DFT results

We ran LDA on orthorhombic CsPbBr3 and found that its electron band mass is 0.59 m_0.